Calculated properties

Within rev-vdW-DF2, the NHNH/Cu(111) adsorption system is found to have a shortest bond from adsorbate N to surface Cu of 1.96 Å, a N-H bond length within the adsorbate of 1.03 Å and a N-N bond length within the adsorbate of 1.36 Å.